DFT results

| Crystal | Symmetry | Functional | Bulk modulus [GPa] |
|---|---|---|---|
| PtNi$_3$Sc$_2$ | R-3m | DFT (PBEsol) | 172 |
| RhAl3 | Pm-3n | DFT (r2SCAN) | 151 |